Simulation summary

surface-hydroxylated m-HfO<sub>2</sub>(001) (7.6 OH_br/nm²), Hf atom (in C7H11HfN; bonded to N and 5 C, and to 3 O of the surface) of the adsorbed product of the step O-H* + O-Hf(C5H5)(NMe2)2* → (O)2Hf(C5H5)(NMe2)* + HNMe2 (earlier: HfCp(NMe2)3 binds at O-H and loses NMe2 as HNMe2), coverage 0.95 per nm²; r2SCAN ΔSCF on r2SCAN+rVV10 geometries (remark: its lab check passed, but had no case like this; its calibration, in a metal, may not carry over; the product may have lower forms; less sure for a transition metal in a compound); core-level Hf 4f7/2 binding energy (from the vacuum level of the adsorbate-free surface, calibrated to one measured line) 21.37 eV
W(110), with half a layer of O in threefold hollows (2×1), Hf atom (in Cl3Hf; bonded to 3 Cl, and to 2 O and W of the surface) of the adsorbed product of the step HfCl4 → HfCl3* + Cl*, coverage 0.88 per nm²; RPBE ΔSCF on r2SCAN+rVV10 geometries (remark: its lab check passed, but had no case like this; its calibration, in a metal, may not carry over; the product may have lower forms; less sure for a transition metal in a compound); core-level Hf 4f7/2 binding energy (from the Fermi level, calibrated to one measured line) 16.20 eV
hydroxylated anatase TiO2(001), with 4.7 terminal OH per nm², Hf atom (bonded to 4 Cl, and to 2 O of the surface) of intact adsorbed HfCl4, coverage 0.78 per nm²; r2SCAN ΔSCF on r2SCAN+rVV10 geometries (remark: its lab check passed, but had no case like this; the real surface's full reconstruction is left out; its calibration, in a metal, may not carry over; less sure for a transition metal in a compound); core-level Hf 4f7/2 binding energy (from the vacuum level of the adsorbate-free surface, calibrated to one measured line) 22.92 eV
hydroxylated monoclinic ZrO2(-111), with 4.5 bridging OH per nm², Hf atom (bonded to 4 I, and to 2 O of the surface) of intact adsorbed HfI4, coverage 0.75 per nm²; PBEsol ΔSCF on r2SCAN+rVV10 geometries (remark: its lab check passed, but had no case like this; its calibration, in a metal, may not carry over; a bond of the surface opens; less sure for a transition metal in a compound); core-level Hf 4f7/2 binding energy (from the vacuum level of the adsorbate-free surface, calibrated to one measured line) 20.97 eV
bare Mo(110), Hf atom (bonded to 3 N and C, and to 3 Mo of the surface) of intact adsorbed HfCp(NMe2)3, coverage 0.89 per nm²; RPBE ΔSCF on r2SCAN+rVV10 geometries (remark: its lab check passed, but had no case like this; partly dissociated, with a bond stretched by over 18%; its calibration, in a metal, may not carry over; less sure for a transition metal in a compound); core-level Hf 4f7/2 binding energy (from the Fermi level, calibrated to one measured line) 15.00 eV
AlN(0001), with OH on three in four of the top Al atoms and H2O on the rest, Hf atom (in C8H26HfN4; bonded to 4 N, and to O of the surface) of reacted Hf(NMe2)4 (turned into C8H26HfN4 (with H2 from the slab, on O)), coverage 1.00 per nm²; PBEsol ΔSCF on r2SCAN+rVV10 geometries (remark: its lab check passed, but had no case like this; the slab has an unscreened polarization field; the surface is metastable, as it has a lower form; the slab's own field lowers the top's lines by roughly 0.55 eV against the substrate's; its calibration, in a metal, may not carry over; other products may be lower; less sure for a transition metal in a compound); core-level Hf 4f7/2 binding energy (from the vacuum level of the adsorbate-free surface, calibrated to one measured line) 21.57 eV
clean CoSi<sub>2</sub>(111) surface with Si–Co–Si trilayer termination, Hf atom (bonded to 3 N and C, and to 3 Co and Si of the surface) of intact adsorbed HfCp(NMe2)3, coverage 0.91 per nm²; r2SCAN ΔSCF on r2SCAN+rVV10 geometries (remark: its lab check passed, but had no case like this; partly dissociated, with a bond stretched by over 18%; its calibration, in a metal, may not carry over; less sure for a transition metal in a compound); core-level Hf 4f7/2 binding energy (from the Fermi level, calibrated to one measured line) 15.93 eV
bare C54-TiSi2(001), Hf atom (in C6H18HfN3; bonded to 3 N, and to 2 Si of the surface) of reacted HfCp(NMe2)3 (split into C6H18HfN3 (on Si and Ti) and C5H5 (on Ti)), coverage 0.64 per nm²; RPBE ΔSCF on r2SCAN+rVV10 geometries (remark: its lab check passed, but had no case like this; the thin slab distorts; the surface is metastable, as it has a lower form; its calibration, in a metal, may not carry over; other products may be lower; less sure for a transition metal in a compound); core-level Hf 4f7/2 binding energy (from the Fermi level, calibrated to one measured line) 14.78 eV